Al1 O4 V1 [Pnc2] / r2SCAN / energy of formation -2.8 eV/atom
Br6 Mg1 Na4 [Cc] / r²SCAN+rVV10 / energy of formation -1.7 eV/atom
Ge1 K1 S3 Y1 [P2$_{1}$/m] / r²SCAN+rVV10 / energy of formation -1.5 eV/atom
Hf2 N4 Ta1 Zr1 [P2/m] / r2SCAN / energy of formation -1.7 eV/atom
Cl2 O1 Tc1 [C2/m] / r²SCAN+rVV10 / energy of formation -1.2 eV/atom
Cr1 Mo14 W1 [P4/mmm] / r2SCAN / energy of formation 0.0 eV/atom
Au3 Mg1 Sc2 [P4/mmm] / r2SCAN / energy of formation -0.8 eV/atom
C$_{13}$H$_{9}$AlBCl$_{6}$N [P$\bar{1}$] / r²SCAN+rVV10 / energy of formation -0.4 eV/atom
B6 Mo1 Sc2 [P6/mmm] / r2SCAN / energy of formation -0.8 eV/atom
Al3 Hf2 Pt1 [R$\bar{3}$m] / r2SCAN / energy of formation -0.8 eV/atom
La4SbAs2Se [P2/m] / r²SCAN+rVV10 / energy of formation -1.9 eV/atom
C$_{4}$H$_{16}$Cl$_{6}$N$_{2}$Ti [Pnnm] / r²SCAN+rVV10 / energy of formation -0.7 eV/atom
Ga9 La11 Rh4 [Cmmm] / r2SCAN / energy of formation -0.7 eV/atom
Ir5 Mn1 Sc6 [Cmmm] / r2SCAN / energy of formation -1.0 eV/atom
Bi1 Cu2 O6 P1 [Pnma] / r²SCAN+U / energy of formation -1.6 eV/atom
Mo1 Ni6 Ti1 [Pmm2] / r2SCAN / energy of formation -0.2 eV/atom